With DFT (r2SCAN), we obtain for an O atom (bonded to 2 In and 1 Ga at 1.87 to 2.23 Å) in amorphous phase of In-Ga-Zn-O with 5:1:3 cation stoichiometry (sample 1, generated by quenching, no defect introduced) (remark: such values missed their lab check; a learned potential made the glass) a quadrupole coupling C_Q of ¹⁷O of 3.67 MHz and a field-gradient asymmetry η of 0.69.

With rev-vdW-DF2, we obtain for Ni(tmeda)(CH3)Cl adsorbed on Al/Ni-terminated NiAl(110) (tmeda: tetramethylethylenediamine) (remark: a bond is so stretched that an adsorbate may be little more than its pieces) a net Bader charge on the adsorbate of -0.79 e, a work function change on adsorption (one adsorbate per 1.64 nm²) of -1.10 eV and a highest harmonic wavenumber of the adsorbate of 3057 cm-1.

Calculations on a Cl atom (in Cl5Si2; bonded to Si, and to Al of the surface; Cl-Si 2.20 Å, Cl-surface Al 2.51 Å; one of 2 alike) of reacted Si2Cl6 (split into Cl5Si2 (on Al and O) and Cl (on Al)) on bare α-Al2O3(0001) (coverage 0.73 per nm²) with r2SCAN ΔSCF on r2SCAN+rVV10 geometries (remark: not checked against measurements; other products may be lower) yield a core-level Cl 2p3/2 binding-energy shift (relative to Cl bonded to Si in gaseous Si2Cl6) of -2.11 eV, an initial-state part of the Cl 2p3/2 shift (relative to Cl bonded to Si in gaseous Si2Cl6) of -0.92 eV and a final-state (screening) part of the Cl 2p3/2 shift (relative to Cl bonded to Si in gaseous Si2Cl6) of -1.19 eV.

Calculations on wurtzite ZnO:Li (8.33% of cation sites) with compensating O vacancies (4.17% of O sites) (no applied stress, one SQS realization with cell contents Zn44Li4O46) with DFT (LDA) (remark: the same calculation in r2SCAN+rVV10 missed its lab check) yield an optical permittivity perpendicular to c of 4.76 and an optical permittivity along c of 4.97.

With transition-state theory on r2SCAN+rVV10, we obtain for the reaction O-[C3H9Si]* + MoO2Cl2 → O-MoOCl2(O[C3H9Si])* at a full inhibitor layer of (dimethylamino)trimethylsilane (bound by SiMe3(NMe2) + H* → SiC3H9* + C2H7N; 2.5 per nm²), less one molecule per cell, on amorphous HfO2 surface with an OH density of 6.7 nm⁻² (in-plane cell area 1.19 nm², pressure of the gas 10 Pa) (remark: not checked against measurements; one patch of a glass that a learned potential made; with estimated vibrations) a log10 of the net rate per site in s⁻¹, ignoring competing reactions (250 °C) of -8.0, a log10 of the net rate per site in s⁻¹, ignoring competing reactions (400 °C) of -5.9 and a log10 of the net rate per site in s⁻¹, ignoring competing reactions (550 °C) of -5.4.

With hybrid DFT (HSE06), we obtain for a Si vacancy defect in zinc-blende Si0.5Ge0.5 (F-43m) (an ordered alloy, charge -3, spin 1/2, about C2v symmetry, nucleus: Si with 4 Ge at 2.40 to 2.44 Å, 4.47 Å from the atom with the most spin, mean of 4 alike) a net spin on the atom (in its Voronoi cell) of 0.010 electrons, a net s spin on the atom (in its PAW sphere) of 0.001 electrons and a net p spin on the atom (in its PAW sphere) of 0.004 electrons.

With DFT-PBEsol, we obtain for perovskite SrTiO3 with 2 Ta for Ti and 1 Sr vacancy in 8 formula units (lowest arrangement found, stress-free, space group P2, pseudocubic axes a ≤ b ≤ c, single domain at 0 K and fixed strain) (remark: the same calculation in r2SCAN+rVV10 missed its lab check; the cell is polar, so this may be a frozen ferroelectric's response; omits the quantum motion that keeps real SrTiO3 non-polar) a permittivity between fields of ±1 MV/cm (along b) of 174, a polarization induced by 1 MV/cm (along b) of 15.31 μC/cm² and an energy density stored at 1 MV/cm (along b) of 5.74 J/cm³.

With transition-state theory on ωB97M(2)//PBE0-D3(BJ), we obtain for the gas-phase reaction SiH3(NHiPr) → SiH2 + iPrNH2 (remark: not checked against measurements) a log10 of the high-pressure rate constant in s⁻¹ (200 °C) of -19.3, a log10 of the high-pressure rate constant in s⁻¹ (300 °C) of -13.6 and a log10 of the high-pressure rate constant in s⁻¹ (400 °C) of -9.6.

Calculations on a surface Si atom (bonded to 2 Si, and to 2 F of the adsorbate; 1.1 Å above the adsorbate-free surface's top heavy atom) beside reacted F2 (split into 2 × F (on Si)) on H/Si(110) (1 ML, one H on each top Si) (adsorption density 0.80 nm⁻²) with PBEsol ΔSCF on r2SCAN+rVV10 geometries (remark: other products may be lower) yield a core-level Si 2p3/2 binding energy (from the vacuum level of the adsorbate-free surface, calibrated to one measured line) of 106.26 eV and a core-level Si 2p3/2 binding-energy shift (relative to the substrate's own line) of 2.23 eV.

Calculations on the initial uptake of tricarbonyl(trimethylenemethane)ruthenium after the inhibitor acetylacetone (enol) (100 Pa; a full layer wherever it stays) on uncovered TiN(100) compared with amorphous SiO2 having an OH density of 4.1 nm⁻² (P_prec = 10 Pa) with transition-state theory on r2SCAN+rVV10 (no better than guessing on published processes) (remark: this method missed its lab check on sticking probabilities; first steps on ideal surfaces, not a film's selectivity; one patch of a glass that a learned potential made; the reference surface relaxed to a lower form; the slab has a lower form; this approach missed its lab check on selectivity; uptake on TiN(100) may be too low) yield a log10 of the uptake rate on TiN(100) over that on SiO2 (150 °C) of -31.6.

Calculations on the Si–vacancy pair moving on the Al sublattice in cubic aluminium arsenide (path: the lowest for long-range travel, charge -2) with hybrid DFT (HSE06) (remark: not checked against measurements) yield a lowest principal value of the saddle's elastic dipole less the ground state's orientation average (positive if it expands the crystal) of -4.3 eV, a middle principal value of the saddle's elastic dipole less the ground state's orientation average (positive if it expands the crystal) of -3.9 eV and a highest principal value of the saddle's elastic dipole less the ground state's orientation average (positive if it expands the crystal) of 3.9 eV.

Calculations on the first transition state in the aqueous cleavage of the Si-Si bond of SiH(SiH3)2-SiH3 (a cluster model of silicon) by F⁻ with NH4⁺ (3 further explicit waters, etchant at 1 mol/L, its parts already together, associative path; at this point: Si-F forms) with ωB97M-V/SMD//B3LYP-D4 yield a Si-Si Wiberg bond order (bond to the leaving group) of 0.98, an intrinsic atomic orbital charge on the central Si of 0.24 e, an intrinsic atomic orbital charge on the leaving Si of 0.37 e and a Si-F Wiberg bond order (forming bond) of 0.16.

With hybrid DFT (HSE06), we obtain for a Si atom (bonded to 1 Si at 2.36 Å and 3 Ge at 2.38 to 2.39 Å; 7.4 Å into the Si0.5Ge0.5 from the Si0.5Ge0.5/SiO2 interface at the channel's lower face) in a stack of HfO2 with an interfacial layer of SiO2 on Si0.5Ge0.5(001) strained to match silicon (remark: one small model of the interface; the alloy is an ordered stand-in) an intrinsic-atomic-orbital (IAO) charge of Si (ground state) of 0.07 e.

Calculations on one Ir atom on free-standing monolayer 1H-MoS2 with Re in place of one Mo with r2SCAN+rVV10 (remark: not checked against measurements) yield a barrier to pass through the sheet from where it lands of 3.35 eV.

With CCSD(T)//ωB97X-D3(BJ), we obtain for the gas-phase ion-pair formation e⁻ + SiCl2BrI → SiClBrI⁺ + Cl⁻ + e⁻ (remark: not checked against measurements) a thermochemical threshold energy at 0 K of 8.45 eV.

With PBEsol ΔSCF on r2SCAN+rVV10 geometries, we obtain for a surface Si atom (bonded to 4 Ni and Si, and to N of the adsorbate; level with the adsorbate-free surface's top heavy atom) beside reacted trisilylamine (split into H7NSi3 (on Ni and Si), H (on Si) and H (on Ni)) on bare NiSi (010) substrate (Pnma axes, b < a, c) (adsorption density 0.89 nm⁻²) (remark: its lab check passed, but had no case like this; the thin slab distorts; the surface is metastable, as it has a lower form; other products may be lower) a core-level Si 2p3/2 binding energy (from the Fermi level, calibrated to one measured line) of 99.97 eV and a core-level Si 2p3/2 binding-energy shift (relative to the substrate's own line) of 0.20 eV.

With ωB97M-V//ωB97X-D3(BJ), we obtain for the reaction MoFCl5(g) → MoCl5(g) + F(g) (remark: not checked against measurements) a bond dissociation energy at 0 K of 2.51 eV.

Calculations on polar orthorhombic (Pca21) HfO2 with Er on 6.25% of the cation sites and compensating vacancies on 1.56% of the O sites (stress-free, one quasi-random Hf30Er2O63 cell, uniform polarization reversal with the polar and spacer layers swapping roles) with r2SCAN+rVV10 yield a mean travel of the anions relative to the cations of 0.543 Å and an effective charge of an anion over its travel of -1.94 e.

Calculations on the gas-phase reaction Li(iPr-fmd) → Li + iPr-fmd (iPr-fmd: N,N'-diisopropylformamidinato) with PBE0-D3(BJ) yield a Li-N distance to the leaving ligand in the reactant of 1.886 Å, a total Wiberg-Mayer bond order to the leaving ligand of 0.33, a Bader charge on the leaving ligand in the reactant of -0.91 e and an electronic dissociation energy to unrelaxed fragments of 375 kJ/mol.

Calculations on the aqueous cleavage of the Si-N bond of Si(OH)2F-NHSiH3 (a cluster model of silicon nitride) by water (3 further explicit waters, in pure water, associative path) with ωB97M-V/SMD//B3LYP-D4 (remark: this method missed its lab check; ωB97M-V's Si-N barriers are far below those from measured etch rates) yield a Gibbs energy barrier at 25 °C (largest rise from the reactants or any minimum reached first) of 59.4 kJ/mol and a log10 of the Eyring rate per bond in s⁻¹ (25 °C, in pure water) of 2.4.

Calculations on diffusion of the Al vacancy along the metastable form of the Σ5 (310)[001] symmetric tilt grain boundary in θ-CuAl2 with DFT (r2SCAN) (remark: not checked against measurements; metastable, as the host can rebuild around the defect) yield a migration barrier (along [001]) of 0.62 eV, a migration barrier (along [1-30]) of 1.00 eV, a migration barrier in the easiest direction minus the bulk's of 0.07 eV and a migration barrier in the easiest direction minus the bulk's, plus the segregation energy of -0.87 eV.

Calculations on glide on (111) with slip vector 1/6[11-2] in indium(III) arsenide (F-43m) (glide set, on the plane adjacent to a pre-existing intrinsic stacking fault, as in twinning) with DFT (r2SCAN) (remark: not checked against measurements) yield a unstable stacking fault energy (relaxed only along the normal, relative to the perfect crystal) of 1057 mJ/m², a fraction of the slip at the energy's maximum (relaxed only along the normal) of 0.5, a greatest restoring stress (relaxed only along the normal) of 13.50 GPa and a fault energy after the whole slip (relaxed only along the normal, relative to the perfect crystal) of 32.3 mJ/m².

Calculations on a Zn atom (bonded to 4 O; 2.86 Å from the defect) at interstitial H (charge -1; as a hydroxyl; nearest metals Zn at 2.6 Å, In at 2.7 Å, In at 2.7 Å, Zn at 2.9 Å and In at 2.9 Å) in amorphous phase of In-Ga-Zn-O with 2:1:2 cation stoichiometry with DFT (r2SCAN) (remark: not checked against measurements; a learned potential made the glass; it may ionize in a larger cell; metals trap two of the electrons, and in HSE06 such forms are almost never as stable as charge +1; without the cell's charged background, about 0.2 eV higher per unit of positive charge; with the core hole its sign may differ) yield an initial-state Zn 1s binding-energy shift (relative to its element's mean in the defect-free film) of -0.14 eV and an initial-state Zn 1s binding-energy shift (relative to the same atom without the defect) of 0.01 eV.

Calculations on a Si dopant on a Ga site next to the O self-interstitial in indium gallium zinc oxide (P2/m) (Ga and Zn ordered in rows, charge 0, spin 1/2, about C1 symmetry, nucleus: Zn with 5 O at 2.00 to 2.28 Å, 2.36 Å from the atom with the most spin) with hybrid DFT (HSE06) (remark: this charge is never the stable one) yield a quadrupole coupling eQVzz/h of ⁶⁷Zn of -9.75 MHz, a field-gradient asymmetry η of 0.29, a net spin on the atom (in its Voronoi cell) of 0.011 electrons, a net s spin on the atom (in its PAW sphere) of -0.002 electrons and a net d spin on the atom (in its PAW sphere) of 0.011 electrons.